First-principles data

BiSnCu2Au2 (Cmcm, No. 63) by r2SCAN (remark: doubtful) -> energy relative to the I4mm order 2.274 meV/atom